Simulation summary

Task: estimate the r2SCAN+D3(BJ) result for the Al_Si defect in Cs2SiH6 [Fm-3m] (1 out of 8).
Answer: net spin magnetisation per cell 1 Bohr magnetons and maximum local spin moment 0.113 Bohr magnetons

Task: estimate the DFT-PBEsol result for a (001) slab of gadolinium cobalt aluminum germanide Gd2CoAl4Ge2 [I4/mmm] (9.7 Å thick film).
Answer: E_surf 0.96 J/m2

Q: What does DFT-PBEsol give for the barium silver chromium telluride BaAgCrTe3 [P21/m]?
A: The compression modulus is 41 GPa.

Task: estimate the PBEsol+DMFT result for MoSCl3 [P-1].
Answer: maximum dynamically screened moment of a d shell in the paramagnetic state 1.004 Bohr magnetons and largest instantaneous d-shell magnetic moment 1.815 Bohr magnetons

Q: What does DFT-PBEsol give for the Cd_Al defect in copper zinc aluminum selenide Cu2ZnAlSe4 [I-42m] (1 out of 4)?
A: The DOS within ~0.4 eV of EF is 0.501 states/eV per atom.

Task: estimate the AM05 result for the vanadium nickel silicide VNi2Si3 [R3m].
Answer: DOS within ~0.4 eV of EF 0.528 states/eV per atom

Task: estimate the DFT-HSE06 result for a (100) slab of platinum silicide PtSi2 [Pnnm] (11.3 Å thick film).
Answer: WF 4.91 eV

Task: estimate the DFT-PBEsol result for the neutral Vac_Si defect (site 2 of 2) in Mg3Y2Si3N8 [Pm] (simulation box of 32 atoms).
Answer: net spin magnetisation per cell 2 Bohr magnetons and maximum local spin moment 0.478 Bohr magnetons

Q: What does HISS give for the (010) surface of Zr3N2 [Immm] (9.0 Å film)?
A: The calculated VBM–CBM gap is 0.00 eV.

Q: What does PET-OMat-S (machine-learned potential) give for the HfTi2C2N (11-20) surface [P3m1] (9.3 Å thick film)?
A: The E_surf is 3.10 J/m2.

Q: What does DFT-HSE06 give for the (100) surface of TaIrZn2 [I-4m2] (10.4 Å film) (remark: doubtful: it includes the strain energy of another functional's geometry)?
A: The E_surf is 2.12 J/m2.

Q: What does DFT-HSE06 give for Pb3CdSSe3 [Cm]?
A: The calculated Eg^dir is 1.401 eV.

Task: estimate the PBEsol+DMFT result for Ti4CN3 [P2/c].
Answer: maximum dynamically screened moment of a d shell in the paramagnetic state 0.068 Bohr magnetons, largest instantaneous d-shell magnetic moment 1.454 Bohr magnetons and quasiparticle mass enhancement 1.147

Q: What does DFT-r2SCAN give for Mg2SiGeP2As2 [C2]?
A: The ΔEf is -0.42 eV atom⁻¹.

Task: estimate the PBEsol+DMFT result for a (010) slab of Sc3RhGaAl2Sn2 (film thickness ca. 12 Å, Miller–Bravais indices {10-10} in the underlying hexagonal lattice).
Answer: maximum dynamically screened moment of a d shell in the paramagnetic state 0.030 Bohr magnetons, largest instantaneous d-shell magnetic moment 1.157 Bohr magnetons and quasiparticle mass enhancement 1.005

Task: estimate the r2SCAN+SOC result for a neutral Au interstitial in Sc5Rh2Au [Fmmm] (32-atom cell, from the pure elements) (remark: doubtful: it includes the strain energy of another functional's geometry).
Answer: defect formation enthalpy ΔHf 0.46 eV

Q: What does DFT-r2SCAN give for the intermetallic CoCu (11-20) surface [R-3m] (3.7 Å thick film)?
A: The DOS within ~0.2 eV of EF is 0.508 states/eV per atom and the maximum local spin moment is 2.072 Bohr magnetons.

Q: What does DFT-r2SCAN give for the (001) surface of Mg2LaPd [Cmcm] (12.4 Å film)?
A: The mean nearest-neighbour distance is 2.818 Å, the film thickness (nucleus to nucleus) is 11.40 Å and the shortest interatomic distance is 2.707 Å.

Q: What does HSE03+SOC give for a neutral S vacancy (site 6 of 10) in NbW4S10 [Cm] (30-atom cell)?
A: The DOS within ~0.4 eV of EF is 0.203 states/eV per atom.

Task: estimate the DFT-HSE06 result for the neutral Sn_Si defect (site 3 of 3) in SnSiGe2 [Pmm2] (simulation box of 32 atoms).
Answer: calculated largest spacing between adjacent energy levels near the Fermi level 0.407 eV and calculated gap between the highest occupied and lowest unoccupied levels 0.407 eV

Task: estimate the rev-vdW-DF2 result for NiPtO4 [P2/m] (remark: doubtful: two programs disagree under rev-vdW-DF2).
Answer: calculated VBM–CBM gap 0.30 eV

Q: What does DFT (LDA) give for the neutral Vac_Mo defect (6-fold site) in Mo10Si5P [C2] (32-atom simulation cell, with respect to the elemental phases) (remark: doubtful: it includes the strain energy of another functional's geometry)?
A: The defect formation enthalpy ΔHf is 1.49 eV.

Q: What does DFT-r2SCAN give for the lanthanum scandium platinum silicide La2ScPt3Si4 [P-4m2]?
A: The DOS within ~0.4 eV of EF is 0.394 states/eV per atom.

Q: What does DFT-PBEsol give for the Ag_Si defect in wadsleyite (Mg2SiO4) (1 out of 8)?
A: The ΔE_sub is 11.56 eV.

Q: What does HISS give for the intermetallic NbCu2 (11-20) surface [P6/mmm] (10.6 Å thick film) (remark: doubtful)?
A: The WF is 4.67 eV.

Q: What does DFT (LDA) give for MgScNO [P4/mmm]?
A: The cell volume per atom is 10.2 Å^3/atom.

Q: What does DFT-r2SCAN give for the intermetallic Ti2Ta2Zn (100) surface [Fmmm] (3.5 Å thick film) (remark: doubtful)?
A: The DOS within ~0.2 eV of EF is 1.279 states/eV per atom.

Task: estimate the DFT-PBEsol result for the vanadium cobalt silicide VCo2Si3 [R3m].
Answer: DOS within ~0.4 eV of EF 0.492 states/eV per atom

Q: What does DFT (LDA) give for the neutral Vac_In defect (site 2 of 2) in indium aluminum nitride In3Al2N5 [Imm2] (simulation box of 30 atoms)?
A: The net spin magnetisation per cell is 2.998 Bohr magnetons and the maximum local spin moment is 0.646 Bohr magnetons.

Task: estimate the OFR2 result for intermetallic Zr2Co2Al [Immm].
Answer: DOS within ~0.2 eV of EF 0.922 states/eV per atom

Q: What does DFT-r2SCAN give for the neutral Ag_i defect in intermetallic Au9AgIn2 [P4/mmm] (simulation box of 24 atoms) (remark: doubtful)?
A: The DOS within ~0.4 eV of EF is 0.287 states/eV per atom.

Q: What does MACE-MPA-0 (machine-learned potential) give for the tin silicide SnSi [P21]?
A: The cell volume per atom is 24.8 Å^3/atom.